Computed values

Ag with Mg in solid solution / DFT-r2SCAN / SFE slope dγ_SF/dc -0.593 mJ/m² per at.% / stacking-fault energy γ_SF of the unalloyed metal 18.212 mJ/m² / solute misfit volume 0.629 Å3
interfacial gallium impurity on germanium lattice sites, PdGe(001) on Ge(111), at a coverage of 1.2 × 10¹⁴ atoms cm⁻² / DFT-r2SCAN (remark: an idealized interface; this method failed its lab check) / energy of segregation from the germanium interior to the interface -0.77 eV / ΔE_seg (PdGe bulk → interface) -0.13 eV / partition energy ΔE_part (PdGe − Ge) -0.64 eV / electron Schottky barrier height shift, doped minus undoped -0.01 eV
F-43m CuBr(100) on I-42d ZnSiAs2(100), fit 3 / r2SCAN+rVV10 / minimum atom–atom separation across the interface 2.28 angstrom
GaN with an amorphous Sc0.9Ti0.1O1.55 overlayer / dielectric-dependent PBE0 (remark: a learned potential made the glass) / theoretical insulator band gap 5.872 eV
Sr2NI (10-11) (R-3m)/ZnCl2 (110) (Pna21) stack / r2SCAN+rVV10 / work of separation 0.55 J/m^2 / closest atomic contact across the interface 2.51 angstrom / interfacial dipole -0.74 eV
InAlP2 (001) contacted by LaSi / r2SCAN with HSE06 band edges (remark: this method failed a lab check: a barrier's change between two contacts on one III–V crystal; this method failed a lab check: a barrier's change between two nitrides or other such compounds on Si or Ge) / Schottky barrier to the conduction band 0.81 eV / Schottky barrier to the valence band 1.42 eV
VPt3 on SiGe(001) / r2SCAN with HSE06 band edges (remark: this method failed its lab check) / Schottky barrier to the conduction band 0.69 eV / Schottky barrier to the valence band 0.35 eV
BaAg2 (112) (Imma)/HfO2 (111) (Fm-3m) stack / r2SCAN+rVV10 (remark: this method failed a lab check: work of separation) / work of separation 0.74 J/m^2